DFT results

r2SCAN+rVV10 run on Cu(111) (clean surface), Cl atom (bonded to 3 Cu of the surface; one of 2 alike) of reacted GaCl3 (split into ClGa (on Cu) and 2 × Cl (on Cu)), surface coverage 1.14 nm⁻² (remark: other products may be lower) finished: shortest bond length Cl-Cu (to the surface) = 2.34 Å, longest bond length Cl-Cu (to the surface) = 2.39 Å, height above the adsorbate-free surface's top heavy atom = 1.9 Å